- polar orthorhombic (Pca21) Hf0.5Zr0.5O2 with Sr on 3.12% of the cation sites, compensating vacancies on 1.56% of the O sites and uncompensated vacancies on 1.56% of the O sites, stress-free, one quasi-random Zr16Hf15SrO62 cell, single domain, axis 1 the long one and 3 along the polarization as counted from fluorite: PBEsol (remark: not checked against measurements) d33 -1.7 pm/V, d31 -1.1 pm/V, d32 -2.1 pm/V, d15 0.8 pm/V, d24 10.3 pm/V, effective piezoelectric coefficient d33,f of a clamped film along c -2.78 pm/V
- reaction Al(EtCp)Cl2* → AlCl2* + (EtCp)* on Al-terminated NiAl(100): harmonic transition-state theory on optB88-vdW//rev-vdW-DF2 (remark: the same calculation in rev-vdW-DF2 missed its lab check on barriers) log10 of the reverse rate coefficient in s⁻¹ per surface site at 300 °C, for unit coverages of the reacting species 7.8, log10 of the reaction probability per gas-surface collision at 300 °C 0.0
- gaseous Ru(C2Me2)(CO)4, name: (2-butyne)tetracarbonylruthenium: G0W0@ωB97X-D3(BJ)//ωB97X-D3(BJ) (remark: not checked against measurements) BE of occupied level 19 (levels counted from the highest, degeneracies grouped) 19.3 eV, BE of occupied level 20 (levels counted from the highest, degeneracies grouped) 21.7 eV, BE of occupied level 21 (levels counted from the highest, degeneracies grouped) 23.6 eV, BE of occupied level 22 (levels counted from the highest, degeneracies grouped) 24.8 eV, BE of occupied level 23 (levels counted from the highest, degeneracies grouped) 34.8 eV
- β-Si₃N₄(0001) with 6.0 NH₂/nm² and 6.0 NH/nm², band of the Ru-C stretch of CH bonded to two C and Ru (2 modes per cell) at the reacting site after the step N-H* + RuCp2 → N-Ru(C5H5)* + CpH, in-plane cell area of 1.5 nm²: r²SCAN+rVV10 (remark: such values missed their lab check in r2SCAN+rVV10; the product may have lower forms; less sure, as it couples to atoms that were held) intensity-weighted band centre (harmonic) 452 cm-1, ν̃_harm with H replaced by ²H 428 cm-1
- In at an Zr site in a-Cu₅₀Zr₅₀, averaged over sites: r2SCAN (remark: this method missed its lab check; a learned potential made the glass; only 1 site gave a value; sites were chosen for an easy hop of the host's atom) Q − Q_self for the vacancy hop, with Zr as the self-diffusing atom (barrier difference less binding) 0.14 eV
- gaseous Si(NMe2), name: (dimethylamido)silicon: binary-encounter-Bethe (BEB) theory on G0W0 levels//ωB97X-D3(BJ) (remark: not checked against measurements) σ_ion (total, electron impact, 8 eV) 0.371 Å², σ_ion (total, electron impact, 10 eV) 0.937 Å², σ_ion (total, electron impact, 12 eV) 1.85 Å², σ_ion (total, electron impact, 15 eV) 3.25 Å², σ_ion (total, electron impact, 20 eV) 5.96 Å², σ_ion (total, electron impact, 30 eV) 9.60 Å²
- iridium monosilicide (Pnma), lanthanum substituting for silicon (La_{Si}), chemical potentials bounded by the elemental phases or spontaneous vacancy formation, competing compounds not considered: PBEsol on r²SCAN geometries (remark: not checked against measurements; may not be converged with the cell's size) heat of solution of bulk lanthanum at the Ir-rich limit 1.79 eV, heat of solution of bulk lanthanum at the Si-rich limit 3.24 eV
- pristine NiSi(010) in the Pnma setting with b as the smallest lattice parameter, C atom (bonded to O and Ni, and to Si of the surface) of intact adsorbed Ni(CO)4, adsorbate coverage of 0.89 per nm²: PBEsol ΔSCF on r²SCAN+rVV10 geometries (remark: its lab check passed, but had no case like this; the thin slab distorts; the surface is metastable, as it has a lower form; partly dissociated, with a bond stretched by over 18%; at best metastable, as a reacted form is lower) C 1s core-level binding energy relative to EF (calibrated against one experimental peak) 285.69 eV
- non-crystalline In-Ga oxide of metal composition In:Ga = 1:5, O atom (bonded to 3 Ga; 2.88 Å from the defect) at an O vacancy holding one H (charge +1; as H on metal; the missing O was bonded to 3 Ga; nearest metals Ga at 1.9 Å, Ga at 2.2 Å, Ga at 2.5 Å, Ga at 3.4 Å and Ga at 3.4 Å): r2SCAN (remark: such values missed their lab check; a learned potential made the glass; includes a lasting rearrangement of the glass) C_Q(¹⁷O) 4.67 MHz, asymmetry parameter of the nuclear quadrupole interaction 0.68
- Ru(0001) with 1 ML of H in fcc sites, C atom (in a molecule with no bond to the surface; bonded to 2 H, N and C; one of 2 alike) of intact adsorbed SiMe3(NEt2), adsorbate coverage of 0.99 per nm²: r²SCAN ΔSCF on r²SCAN+rVV10 geometries (remark: its lab check passed, but had no case like this; at best metastable, as a reacted form is lower) C 1s core-level binding energy relative to EF (calibrated against one experimental peak) 284.80 eV
- aqueous conversion of [Bi(C2O4)2(H2O)3]⁻ (distorted pentagonal bipyramidal, singlet, ligand bound by 4 carboxyl O) to [Bi(C2O4)2(H2O)]⁻ (square pyramidal, singlet, ligand bound by 4 carboxyl O), balanced by liquid water; ligand, in any protonation state: oxalate: LC-ωPBE-D3(BJ)/SMD//B3LYP-D4 with no outer waters (remark: not checked against measurements) standard Gibbs energy difference (products − reactants) at 25 °C -17.7 kJ/mol
- calcium-doped Hf₀.₂₅Zr₀.₇₅O₂ in the polar Pca2_1 phase, Ca on 6.25% of cation sites with compensating V_O on 3.12% of O sites, no applied stress, random alloy modelled by one Zr₂₃Hf₇Ca₂O₆₂ SQS, single-domain, axis convention: 1 the longest axis, 3 parallel to P on the fluorite-referenced branch: LDA (remark: not checked against measurements) d33 -2.9 pm/V, d31 1.7 pm/V, d32 -3.9 pm/V, d15 -0.5 pm/V, d24 8.6 pm/V, effective piezoelectric coefficient d33,f of a clamped film along c -3.69 pm/V
- an O vacancy near the interface of HfO2/SiO2 on Si(001), 1.6 Å into the amorphous HfO2 from interface 2, the first interface of SiO2 with HfO2, total charge 0, reaction: the O vacancy + H2 → 2 H on its cations: r2SCAN (remark: one path at one site in one model; a lower spin state wasn't relaxed; only H's modes are counted, with one too many at the saddle; not checked against measurements) zero-point energy contribution to the forward reaction barrier for hydrogen (¹H) -0.054 eV, ZPE correction to the forward barrier (D) -0.038 eV, ZPE correction to the reverse activation energy (H) -0.034 eV, zero-point shift of the backward barrier, ²H -0.024 eV, ΔZPE of reaction for H -0.020 eV, ZPE correction to ΔE_rxn with D in place of H -0.014 eV
- indium(III) phosphide (F4̄3m), Si_P at the P core of the 90° Shockley partial dislocation, Burgers vector 1/6⟨112⟩, line along ⟨110⟩, glide plane (111), core structure: glide set, with the double-period reconstruction, one defect per 16.7 Å of line: r2SCAN (remark: not checked against measurements) (0/-1) transition level above the bulk valence band maximum for the defect in bulk material 0.08 eV
- restructured a-SiO₂ terminated by free OH after adsorption of 4.1 HF molecules per nm², surface area of 1.45 nm² per cell: r²SCAN+rVV10 (remark: a rebuilt layer, which a real surface needn't reach; one patch of a glass that a learned potential made) mean Bader charge before the modification, lifted surface O bonded to 2 H of the added atoms -1.67 e, mean Bader charge after the modification, lifted surface O bonded to 2 H of the added atoms -1.21 e
- non-crystalline In-Ga oxide of metal composition In:Ga = 1:1, In atom (neighbours O at 2.01, 2.07, 2.13, 2.15 and 2.30 Å; nearest metal Ga at 3.03 Å; 2.38 Å from the defect) at an O vacancy (charge +2; the missing O was bonded to 3 In and 1 Ga; nearest metals In at 2.4 Å, In at 2.5 Å, Ga at 2.7 Å, In at 2.7 Å and Ga at 3.2 Å): HSE06 ΔSCF on r²SCAN geometries (remark: not checked against measurements; a learned potential made the glass; the structure isn't a minimum in HSE06; without the cell's charged background, about 0.2 eV higher per unit of positive charge) indium 3d core-level binding energy minus its mean value in the film without defects 0.21 eV
- a free-standing (010) film of 6 cation layers cut from polar orthorhombic (Pca21) Hf0.5Zr0.5O2, polar axis c, Hf and Zr in alternate planes, 2×1 cell, bare, doped with 1 Ge for Hf per 53 Å² cell, dopants in the outermost cation layer: one-shot HSE06 on r²SCAN+rVV10 orbitals and geometries (remark: not checked against measurements; the k-mesh can miss a band edge) vacuum level on the side nearer the dopants minus the valence band edge energy 8.60 eV, energy from the valence band maximum to the vacuum level at the far face 8.84 eV, depth of the conduction band minimum below the vacuum level of the face near the dopants 3.20 eV, electron affinity of the far surface 3.44 eV, theoretical E_gap (counting any surface states) 5.40 eV
- calcium-doped Hf₀.₅Zr₀.₅O₂ in the polar Pca2_1 phase, Ca on 6.25% of cation sites with compensating V_O on 3.12% of O sites, polar-phase (001) in-plane lattice, ε∥ = -2%, this phase in its lowest-energy epitaxial orientation, single quasirandom Hf₁₅Zr₁₅Ca₂O₆₂ supercell: HSE06 on r²SCAN+rVV10 geometries (remark: not checked against measurements) energy above the polar Pca2_1 film -27.9 meV per formula unit
- ordered Hf₀.₅Zr₀.₅O₂ (Pc), lanthanum substituting for zirconium (La_{Zr}), net spin moment: 2 μB for charge +1, 1 μB for charge 0: DD-r²SCAN (remark: the same atoms are lower as another defect; such values missed their lab check) vertical transition energy for radiative electron capture, initial charge state +1 4.04 eV
- thermal ALD of Mo2N on Mo/N-terminated β-Mo2N(001) from MoH2Cp2, then (CH3)2NNH2, doses: 10 Pa for 2 s then 100 Pa for 10 s, with 5 s purges: a mean-field microkinetic model on RPBE//rev-vdW-DF2 (worse than guessing on published processes) (remark: this model missed its lab check; the model lacks some of a nitride's states, so a lack of growth may be false; the precursor already loosens a ligand as it lands; the model has no sink for the precursor's carbon, so any that stays limits growth; no growth of Mo2N, with solid C favoured; that may be false, as this functional puts deposition too far uphill) net Mo deposition per ALD cycle at 400 °C 0.00 atoms/nm², net N deposition per ALD cycle at 400 °C 0.00 atoms/nm²
- clean (111) surface of aluminum, F atom (bonded to Al of the surface; one of 2 alike) of reacted XeF2 (split into Xe (with no bond to the surface) and 2 × F (on Al)), adsorbate coverage of 0.91 per nm²: PBEsol ΔSCF on r²SCAN+rVV10 geometries (remark: its lab check passed, but had no case like this; other products may be lower) F 1s core-level binding energy relative to EF (calibrated against one experimental peak) 683.91 eV
- platinum cluster (n = 6) on a bare RuAl(110) substrate, most stable structure located, not reacted with the substrate: PBEsol (remark: the same calculation in r2SCAN+rVV10 missed its lab check; a larger cell may hold a lower, longer shape; the program warned about an electronic state) cohesive energy per atom of the adsorbed cluster, including its bonding to the surface, vs. free atoms (positive = bound) 6.38 eV
- SnO₂:Pb (P42/mnm, 2.08% of Sn sites, [Pb] = 5.7×10²⁰ cm⁻³), neutral dopants arranged periodically, fixed undoped r2SCAN cell, without spin-orbit interaction: TASK on r²SCAN geometries (remark: the same calculation in HSE06 missed its lab check) theoretical Δ(EC − EV) on doping for the host-like band edges -0.104 eV
- HCOOH* → COOH* + H* on Ir(211) at an hfac precoverage of 1.6 nm⁻², 1.82 nm² cell, hfac: hexafluoroacetylacetonate: r²SCAN+rVV10//rev-vdW-DF2 (remark: the same calculation in rev-vdW-DF2 missed its lab check on clean surfaces' barriers; the barrier may be too high, as the path starts above the reactants' lowest state; the path may rise further; any barrier to entering the layer is left out; only an estimate, as no saddle converged) apparent activation barrier, referenced to the gas-phase reactant -1.18 eV
- F⁻-mediated Si–Si scission of Si(OH)₃-Si(SiH₃)(GeH₃)₂ (a cluster representing SiGe) in aqueous medium, 3 additional explicit water molecules, 1 M etchant, associative mechanism: PBE0-D3(BJ)/SMD//B3LYP-D4 (remark: this method missed its lab check; the change with temperature is unreliable) log10 of the pseudo-first-order Eyring rate constant per bond in s⁻¹ at 80 °C and 1 mol/L etchant 4.5
- diamond-cubic germanium, fluorine-vacancy pair (Fᵢ–Va_{Ge}), at the measured lattice, charge 0, spin 1/2, about Cs symmetry, nucleus: Ge with 4 Ge at 2.44 to 2.47 Å, 6.08 Å from the atom with the most spin, mean of 2 alike: HSE06 (remark: sensitive to the k-mesh; the isotropic part lacks core polarization) germanium-73 hyperfine tensor eigenvalue closest to zero -14.6 MHz, ⁷³Ge hyperfine principal value A2 (ordered by magnitude) -14.8 MHz, ⁷³Ge A-tensor eigenvalue of largest magnitude -16.8 MHz
- substitutional N on the O site near the interface of Al₂O₃ on GaN(0001), 2.7 Å from the Ga-face GaN (0001) interface (interface 1) into the amorphous Al₂O₃, bonded to 3 Al: HSE06 (remark: one site in one model) net magnetic moment (spin only) in charge state -1 0.00 μ_B, length of the shortest bond formed by the N atom, with Al, charge state -1 1.771 angstrom, IAO charge of the N atom, charge state -1 -1.17 e
- zircon-type hafnium orthosilicate, cobalt substituting for hafnium (Co_{Hf}), net spin moment: 6 μB for charge +1, 5 μB for charge 0: HISS (remark: the same atoms are lower as another defect; the spin is unsure; this method missed its lab check) trap level Et − Ev (0/+) 0.93 eV, trap depth Ec − Et (0/+) 7.28 eV
- reaction Hf(MeCp)(NH3)* → Hf(NH3)* + (MeCp)* on Hf/N-terminated HfN(100): harmonic transition-state theory on RPBE//rev-vdW-DF2 (remark: the saddle has no imaginary mode on a rigid slab; DFT didn't follow the whole path) log₁₀ of the forward rate constant kf (s⁻¹) at 200 °C -2.2, log₁₀ of the forward rate constant kf (s⁻¹) at 300 °C 0.5, log₁₀ of the forward rate constant kf (s⁻¹) at 400 °C 2.3, log10 of the reverse rate coefficient in s⁻¹ per surface site at 300 °C, for unit coverages of the reacting species 7.6
- H-terminated Si(100)-(2×1) (one H per dimer atom), one impact of a neutral 50 eV Ar atom, incident at 55° from the normal, on a line that passes 1.07 Å from H 1.4 Å above the top and 1.85 Å from Si at the top, slab at 0 K: r²SCAN molecular dynamics (remark: not checked against measurements; one trajectory, not a mean) final translational energy E_f of scattered Ar 5.23 eV, reflected Ar energy as a percentage of its incident energy 10.5 %, polar emission angle of reflected argon, measured from the target normal 25 °, Ar scattering angle on reflection (0 = undeflected) 101 °, kinetic energy of the SiH2 ejected from the front 4.67 eV, exit angle of the SiH2 ejected from the front (from the normal) 58 degrees
- non-crystalline In-Ga oxide of metal composition In:Ga = 2:1, O atom (bonded to 3 In and 1 Ga; 3.49 Å from the defect) at interstitial H (charge -1; as a hydroxyl; nearest metals Ga at 2.4 Å, In at 2.5 Å, In at 2.7 Å, In at 2.7 Å and In at 2.8 Å): LAK on r²SCAN geometries (remark: such values missed their lab check; a learned potential made the glass; metals trap two of the electrons, and in HSE06 such forms are almost never as stable as charge +1; the sign means little, as η is near 1) C_Q(¹⁷O) 1.35 MHz
- aqueous reaction Si(NH₂)₃-NH₂ + F⁻ (Si–N cleavage, SiN_x cluster model), 1 extra explicit H2O, 1 M etchant, associative mechanism: ωB97M-V/SMD//B3LYP-D4 (remark: this method missed its lab check; with so few waters the barrier may be far off; ωB97M-V's Si-N barriers are far below those from measured etch rates) gas-phase electronic term ΔE‡_gas of the Gibbs energy of activation at 25 °C -21.3 kJ/mol, continuum solvation contribution to the Gibbs energy of activation at 25 °C 33.6 kJ/mol, contribution of the zero-point energy change to the free energy of activation at 25 °C 4.8 kJ/mol, thermal enthalpy contribution to ΔG‡ at 25 °C 2.7 kJ/mol, −TΔS contribution to ΔG‡ at 25 °C 34.7 kJ/mol